Calculated properties

With rev-vdW-DF2, we obtain for CoCl2 on Co/Si-terminated CoSi(100) with 6.8 preadsorbed CH3 per nm² (1.17 nm² cell) (remark: the layer rearranges into a higher form than its reference, and a lower one may exist) a net Bader charge on the adsorbate of -0.92 e, a work function change on adsorption of 0.58 eV and a highest harmonic wavenumber of the adsorbate of 346 cm-1.

With rev-vdW-DF2, we obtain for adsorbed CF2 on Rh(100) a net Bader charge on the adsorbate of -0.31 e, a work function change on adsorption (one adsorbate per 1.16 nm²) of 0.17 eV and a highest harmonic wavenumber of the adsorbate of 1001 cm-1.

With rev-vdW-DF2, we obtain for MoHCp(CO)3 adsorbed on Mo(110) precovered with 9.1 NH per nm² (1.75 nm² cell) (remark: an adsorbed state may be short-lived; it may split as it lands; the layer has a lower arrangement that the search missed) a net Bader charge on the adsorbate of -2.68 e, a work function change on adsorption of 0.10 eV and a highest harmonic wavenumber of the adsorbate of 3160 cm-1.